Calculated properties

With r2SCAN with HSE06's shift, we obtain for amorphous Sn73Hf27 oxide (remark: a learned potential made the glass) a refractive index at 633 nm of 2.068.
Calculations on non-crystalline Ga₂₉.₆Al₁₀.₄O₆₀ with r2SCAN with HSE06's shift (remark: a learned potential made the glass) yield a refractive index at 633 nm of 1.844.
Calculations on non-crystalline SiN₀.₆₁₃ (ρ = 2.821 g/cm³) with r2SCAN with HSE06's shift (remark: a learned potential made the glass; this method failed a lab check: refractive index) yield a refractive index at 633 nm of 3.060.
Calculations on amorphous B50H23N19Si8 at 1.718 g/cm³ with r2SCAN with HSE06's shift (remark: a learned potential made the glass; this method failed a lab check: refractive index) yield a refractive index at 633 nm of 2.430.